Task: estimate the B3LYP-D4/C-PCM result for the first transition state in the aqueous cleavage of the Ge-Ge bond of Ge(OH)F2-GeH3 (a cluster model of germanium) by F⁻ (3 further explicit waters, etchant at 1 mol/L, associative path; at this point: Ge-F forms and Ge-O forms).
Answer: length of the Ge–Ge bond to the leaving group 2.437 Å and imaginary frequency magnitude 162 cm⁻¹

Task: estimate the B3LYP-D4/C-PCM result for the second transition state in the aqueous cleavage of the Ge-Ge bond of GeH(GeH3)(OH)-GeH3 (a cluster model of germanium) by water (helped by NH3) (3 further explicit waters, etchant at 1 mol/L, associative path; at this point: Ge-Ge breaks).
Answer: length of the Ge–Ge bond to the leaving group 3.185 Å and imaginary frequency magnitude 53 cm⁻¹

Q: What does B3LYP-D4/C-PCM give for the second intermediate in the aqueous oxidation of the Ge-Ge bond of GeH(OH)2-GeH3 (a cluster model of germanium) by H2O2 with HF (3 further explicit waters, etchant at 1 mol/L, its parts already together, multistep oxidation; at this point: adduct)?
A: The length of the Ge–Ge bond to the leaving group is 2.481 Å, the Ge–F bond distance (new bond) is 1.933 Å and the entering group–reaction centre–leaving group bond angle is 167 °.

Task: estimate the B3LYP-D4/C-PCM result for the transition state in the aqueous oxidation of the Ge-Ge bond of Ge(GeH3)(SiH3)(OH)-GeH3 (a cluster model of SiGe) by peracetic acid (3 further explicit waters, etchant at 1 mol/L, one-step oxidation; at this point: 2 Ge-O bonds form, Ge-Ge breaks, O-O breaks and H transfer).
Answer: length of the Ge–Ge bond to the leaving group 2.549 Å, imaginary frequency magnitude 483 cm⁻¹, interatomic distance r(Ge-O) for the developing bond 2.129 Å and attack angle relative to the bond to the leaving group 63 °